Computed values

Formula; Space group; measured; Method; Maximum polar LO phonon wavenumber [1/cm]
Na2CrCl4; P21/c; -; r²SCAN+U and HSE06; 338
ZnInGaTe4; I-4; -; r²SCAN and r²SCAN+rVV10; 222
MgFe2PdO6; R3; -; r²SCAN+U and HSE06; 690
ZnCrTi(PO4)3; R3c; -; r²SCAN+U and HSE06; 1287
Y2OS2; P21/c; -; r²SCAN; 502
Y6PdBr10; P-1; -; r²SCAN and r²SCAN+rVV10; 234
Rb2WO4 (rubidium tungstate); C2/m; -; r²SCAN; 937
BiMn2O2(PO4); Pnma; -; r²SCAN+U and HSE06; 1120
rock-salt BaS; Fm-3m; zone-centre LO phonon = 230 cm⁻¹ (NaCl type); r²SCAN and r²SCAN+rVV10; 258
CaB3O5(OH); Pna2_1; -; r²SCAN; 3607
Mg6SeS5; C2/m; -; r²SCAN; 393
Ca3Co(SeO3)4; I4_1/a; -; r²SCAN+U and HSE06; 852
ZnNiFe4O8; R3m; -; r²SCAN+U and HSE06; 684
Ba2P7Br; P21/m; -; r²SCAN and r²SCAN+rVV10; 481
SrEr2O4; Pnma; -; r²SCAN; 629
WMoSeS3; P-6m2; -; r²SCAN and r²SCAN+rVV10; 468